Calculated properties

B on Al's site next to interstitial N in wurtzite AlN in P63mc (charge +1, spin 1, about Cs symmetry, nucleus: N with 1 N at 1.27 Å, 1 B at 1.62 Å and 1 Al at 2.02 Å, part of the defect and with the most spin) was studied in DD-PBE0 on HSE06 geometries (remark: the ground state is unsure), where its isotropic hyperfine parameter A_iso of ¹⁴N equals 14.8 MHz, its axial part b of the ¹⁴N hyperfine interaction (A∥ = a_iso + 2b) equals 14.4 MHz and its net unpaired spin inside the atomic Voronoi polyhedron equals 0.834 electrons.
Within r2SCAN on HSE06 geometries, an O dopant on a N site complexed with a C dopant on a B site in cubic boron nitride (charge +1, spin 1/2, about C3v symmetry, nucleus: N with 4 B at 1.54 to 1.56 Å, 3.72 Å from the atom with the most spin, mean of 3 alike) (remark: in a test radical the isotropic part was over 25% off the all-electron value) is found to have an isotropic hyperfine parameter A_iso of ¹⁴N of 4.59 MHz and an axial part b of the ¹⁴N hyperfine interaction (A∥ = a_iso + 2b) of 0.48 MHz.
W on Ga's site in wurtzite GaN in P63mc (charge +2, spin 1/2, about Cs symmetry, nucleus: N with 1 W at 1.93 Å and 3 Ga at 2.01 to 2.03 Å, 1.93 Å from the atom with the most spin) was studied in r2SCAN on HSE06 geometries (remark: in a test radical the isotropic part was over 25% off the all-electron value), where its isotropic hyperfine parameter A_iso of ¹⁴N equals -0.08 MHz and its axial part b of the ¹⁴N hyperfine interaction (A∥ = a_iso + 2b) equals 2.13 MHz.
Vanadium (V, which isn't a vacancy) on Si's site in β-Si3N4 in P63/m (charge 0, spin 1/2, about Cs symmetry, nucleus: N with 2 Si at 1.72 Å and 1 V at 1.87 Å, 1.87 Å from the atom with the most spin) was studied in r2SCAN on HSE06 geometries (remark: in a test radical the isotropic part was over 25% off the all-electron value), where its isotropic hyperfine parameter A_iso of ¹⁴N equals -2.54 MHz and its axial part b of the ¹⁴N hyperfine interaction (A∥ = a_iso + 2b) equals 1.82 MHz.